Computed values

Experiment gives Na2PtF6 (P321) a refractive index of 1.448 (single crystal, least principal value). We ran DFT-PBEsol on Na2PtF6 (P-3m1) and found that its softest optical mode frequency at q = 0 (negative if unstable) is -111.1 cm-1, its mean electronic dielectric constant ε∞ is 2.496, its polarization-averaged long-wavelength refractive index is 1.580 and its optical birefringence (extraordinary minus ordinary) is -0.078.